{"formula": "orthorhombic Hf0.5Zr0.5O2 capacitor with TiN(111) electrodes and an excess of 5.6 oxygen atoms per nm²", "case": "Ti atom (bonded to 3 O at 2.04 to 2.20 Å and 3 N at 2.07 to 2.14 Å; bonded to the added O; in the electrode's outer plane that the polarization points away from) at interstitial O (1.5 Å into the orthorhombic Hf0.5Zr0.5O2 from the electrode's outer plane that the polarization points away from) in a stack", "xc": "LAK ΔSCF on r2SCAN geometries", "remark": "atoms' shifts narrowly missed their lab check; one small model of the interface; the oxide has a head-to-head domain wall; includes a wider rearrangement of the stack; atoms move off their sites", "defect-induced shift in the Ti 2p binding energy of the same atom [eV]": 0.08}
{"formula": "β-gallium(III) oxide", "case": "Ga-site Ti adjacent to Ga-site Li, charge -1, on the Ga site with 6 O at 1.94 to 2.07 Å, atom: Ti with 6 O at 1.79 to 2.21 Å, part of the defect", "xc": "PBEsol ΔSCF on r2SCAN geometries", "remark": "such values missed their lab check, which had only other elements; less sure, as charge may have moved towards the hole", "Ti 2p core-level shift with respect to Ti_Ga in the +1 charge state [eV]": -1.01}
{"formula": "MIM structure with a monoclinic ZrO2(010) dielectric, TiN(001) electrodes and 5.5 × 10¹⁴ cm⁻² of excess O", "case": "Ti atom (bonded to 5 N at 1.98 to 2.47 Å, 1 O at 2.02 Å and 1 F at 2.05 Å; bonded to the added F; 0.3 Å outside the electrode's outer plane) at interstitial F (2.1 Å into the monoclinic ZrO2(010) from the electrode's outer plane) in a stack", "xc": "r2SCAN ΔSCF", "remark": "atoms' shifts narrowly missed their lab check; one small model of the interface; includes a wider rearrangement of the stack", "defect-induced shift in the Ti 2p binding energy of the same atom [eV]": 0.24}
{"formula": "rutile (titanium dioxide)", "case": "H interstitial adjacent to an O-site vacancy, charge +1, atom: Ti with 5 O at 1.87 to 1.94 Å and 1 H at 2.11 Å, 2.1 Å from the defect", "xc": "HSE06 ΔSCF on r2SCAN geometries", "remark": "such values missed their lab check, which had only other elements; the H fills the vacancy", "Ti 2p XPS chemical shift relative to the defect-free host [eV]": -0.25}